Simulation summary

Task: estimate the DFT-PBEsol result for a neutral native C interstitial (C<sub>i</sub>) in Ti<sub>2</sub>C (space group P-3m1) (27-atom supercell, Ti-rich conditions).
Answer: formation energy E<sub>f</sub> 0.10 eV

Q: What does r2SCAN+D3(BJ)+SOC give for Sr<sub>6</sub>SiSn<sub>2</sub> (space group P-62m) (remark: doubtful: so small a gap may close between the k-points)?
A: The calculated band gap E<sub>g</sub> is 0.02 eV.

Q: What does MS-B86bl give for stannite Cu<sub>2</sub>CdSnSe<sub>4</sub> (space group I-42m)?
A: The calculated energy gap between occupied and unoccupied states is 0.000 eV.

Task: estimate the DFT (LDA) result for Cd substituting for In in AgInSn (space group F-43m) (1 in 8) (remark: doubtful).
Answer: average DOS within approximately ±0.4 eV of the Fermi level 0.388 states/eV per atom

Q: What does DFT-PBEsol give for a Ti<sub>3</sub>Se(100) slab (space group I-4) (film 10.1 angstroms in thickness)?
A: The average DOS within approximately ±0.2 eV of the Fermi level is 1.149 states/eV per atom.

Q: What does DFT-PBEsol give for the neutral Si vacancy (VSi) (site 2 of 2) in BaSrMg<sub>2</sub>Si<sub>2</sub> (space group P4mm) (supercell of 24 atoms)?
A: The average DOS within approximately ±0.4 eV of the Fermi level is 0.410 states/eV per atom.

Task: estimate the DFT-PBEsol result for Co<sub>5</sub>Ag<sub>3</sub> (space group Imm2).
Answer: enthalpy of formation 0.41 eV per atom

Q: What does DFT-PBEsol give for Zr<sub>4</sub>PdAg (space group P4/mmm)?
A: The single-crystal elastic constant C33 is 143.8 GPa, the single-crystal elastic constant C44 is 71.38 GPa, the Poisson's ratio ν<sub>H</sub> in the Hill approximation is 0.329, the v<sub>L</sub> (polycrystal) is 4.839 km s⁻¹, the transverse wave speed c<sub>T</sub> in a polycrystalline solid is 2.444 km s⁻¹ and the θ<sub>D</sub> from elastic constants is 300.5 K.

Task: estimate the DFT-HSE06 result for Se replacing O (SeO) (site 1 of 2) in SiO<sub>2</sub> (space group Ibam) (1 of 36 replaced).
Answer: lattice parameter a 5.175 angstrom, length of lattice vector b 10.93 angstrom, lattice parameter c 8.911 angstrom, average distance from the dopant site to its 2 nearest neighbors 2.212 angstrom and volumetric strain based on volume per atom 2.916 %

Q: What does DFT-HSE06 give for a HfTi<sub>3</sub>C<sub>2</sub>N<sub>2</sub>(110) slab (space group P4mm) (film 6.5 angstroms in thickness) (remark: doubtful: it includes the strain energy of another functional's geometry)?
A: The E<sub>surf</sub> is 1.42 J m-2.

Q: What does PET-MAD-S 1.6 (machine-learned potential) give for AuAg2SiSe4 (space group I-42m)?
A: The Hill shear modulus is 11.33 GPa, the Hill-averaged Young's modulus is 31.75 GPa, the single-crystal elastic constant C11 is 60.61 GPa, the single-crystal elastic constant C12 is 49.37 GPa, the single-crystal elastic constant C13 is 49.35 GPa and the single-crystal elastic constant C33 is 65.64 GPa.

Task: estimate the TM result for the (100) surface of AuAsTe (space group C2/m) (22.9 Å film) (remark: doubtful: it includes the strain energy of another functional's geometry).
Answer: E<sub>surf</sub> 0.54 J m-2

Q: What does r2SCAN+rVV10 give for MnIr<sub>3</sub> (space group P6<sub>3</sub>/mmc) (remark: not the ground state)?
A: The net spin moment is 0.56 μB/atom.

Q: What does DFT-HSE06 give for Zn<sub>2</sub>HfSnO<sub>6</sub> (space group P2<sub>1</sub>/c) (remark: doubtful: it includes the strain energy of another functional's geometry)?
A: The ZnHfO<sub>3</sub>–ZnSnO<sub>3</sub> mixing energy (Pnma endmembers as reference) is -0.707 meV atom⁻¹.

Task: estimate the DFT-HSE06 result for TiNb<sub>5</sub> (space group C2/m).
Answer: average DOS within approximately ±0.4 eV of the Fermi level 1.139 states/eV per atom

Q: What does DFT-HSE06 give for ScZrZn<sub>2</sub> (space group P4/mmm)?
A: The calculated band gap E<sub>g</sub> is 0.00 eV.

Task: estimate the DFT-HSE06 result for PtAuAgZn (space group P4mm).
Answer: average DOS within approximately ±0.4 eV of the Fermi level 0.236 states/eV per atom

Task: estimate the DFT-r2SCAN result for a neutral Si-on-C antisite defect (SiC) in Ge<sub>5</sub>Si<sub>2</sub>C (space group Cm) (32-atom supercell, referenced to the pure elements).
Answer: formation energy E<sub>f</sub> -1.96 eV

Task: estimate the DFT-HSE06 result for the neutral O vacancy (VO) in K<sub>2</sub>LaO<sub>6</sub>I (space group Fm-3m) (40-atom supercell, referenced to the pure elements) (remark: doubtful: it includes the strain energy of another functional's geometry).
Answer: formation energy E<sub>f</sub> 2.44 eV

Task: estimate the r2SCAN+SOC result for a LaYBiTe(11-20) slab (space group R3m) (film 9.0 angstroms in thickness) (remark: doubtful: it includes the strain energy of another functional's geometry).
Answer: E<sub>surf</sub> 0.86 J m-2

Q: What does DFT-r2SCAN give for a Hf<sub>3</sub>ZrBi<sub>2</sub>P<sub>2</sub>(11-20) slab (space group P3m1) (film 3.8 angstroms in thickness)?
A: The mean NN distance is 2.625 angstrom, the geometric slab thickness excluding atomic radii is 3.551 angstrom and the shortest nearest-neighbor distance is 2.508 angstrom.

Q: What does DFT (LDA) give for a K<sub>3</sub>H<sub>2</sub>F(100) slab (space group Immm) (film 9.7 angstroms in thickness)?
A: The calculated E<sub>g</sub> (direct) is 2.831 eV.

Q: What does DFT-PBEsol give for a RuRhAlSi(110) slab (space group F-43m) (film 8.3 angstroms in thickness)?
A: The average DOS within approximately ±0.2 eV of the Fermi level is 0.418 states/eV per atom.

Q: What does DFT-PBEsol give for CoPt<sub>4</sub>Zn (space group P4/mmm) (remark: without LO-TO splitting)?
A: The highest phonon wavenumber at q = 0 (without LO–TO splitting) is 250 cm⁻¹.